Calculated properties

At the LDA level, an Ag_{Cu} center (5-fold site) in Cu2CaAs2 (space group Cmme) (sublattice concentration 1/12) (remark: doubtful: it includes the strain energy of another functional's geometry) shows a substitution energy E_sub of 0.55 eV.

According to r2SCAN+D3(BJ)-ATM, a C_{N} center (next to 3 W and 3 Y) in WYN2 (space group Pnma) (sublattice concentration 1/16) has a substitution energy E_sub of 1.97 eV.

According to PBEsol, a Cl_{Se} center in Ga2CuAsSe2 (space group I-4m2) (sublattice concentration 1/10) has a substitution energy E_sub of 0.75 eV.

According to r2SCAN, a Sn_{Cu} center in wurtz-stannite CZSiS (sublattice concentration 1/8) has a substitution energy E_sub of 3.05 eV.

According to HSE06, a C_{N} center (site 1 of 3) in ScYN2 (space group C2) (sublattice concentration 1/24) has a substitution energy E_sub of 4.54 eV.

According to LDA, a F_{O} center (next to 3 Al and 1 Mg) in Al3GaMg2O8 (space group R3m) (sublattice concentration 1/32) (remark: doubtful: it includes the strain energy of another functional's geometry) has a substitution energy E_sub of 1.54 eV.

At the MACE-MPA-0 (machine-learned potential) level, a Ni_{Al} center (site 2 of 7) in Al4Mo (space group Cm) (sublattice concentration 1/24) shows a substitution energy E_sub of 0.68 eV.

At the HSE06 level, S substituting for N (site 2 of 6) in Hf6ZrCN6 (space group Cm) (1 in 18) shows a substitution energy E_sub of 2.56 eV.

According to optB86b-vdW, Sb substituting for Po in Pb2Bi2S3Po2 (space group P-3m1) (1 in 8) (remark: doubtful: it includes the strain energy of another functional's geometry) has a substitution energy E_sub of 0.88 eV.

At the PET-OMAD-S (machine-learned potential) level, a Se_{S} center (next to 1 Ge) in Ag2GeS3 (space group Cmc21) (sublattice concentration 1/24) shows a substitution energy E_sub of 0.21 eV.

At the r2SCAN+D3(BJ)-ATM level, a Re_{Hf} center in OII-hafnium dioxide (sublattice concentration 1/8) shows a substitution energy E_sub of 8.42 eV.

At the vdW-DF level, La substituting for Sr in LiSr3IrO6 (space group R-3c) (1 in 12) (remark: doubtful: it includes the strain energy of another functional's geometry) shows a substitution energy E_sub of -1.80 eV.